Computed values

1. RbNiVO4 (Pnma): PBE+U largest local magnetic moment (spin contribution) 1.770 μB
2. Hf6MnAsP (P-6), spins ferromagnetic: GGA-PBEsol (remark: doubtful) largest local magnetic moment (spin contribution) 0.767 μB
3. Eu4Sb2O (I4/mmm): HSEsol largest local magnetic moment (spin contribution) 6.739 μB
4. plutonium trifluoride (P63/mmc, No. 194), +0.8% uniaxial deformation along [11-20]: GGA-PBEsol largest local magnetic moment (spin contribution) 4.410 μB, strain energy 0.327 meV per atom, uniaxial tensile stress (negative in compression) 0.950 GPa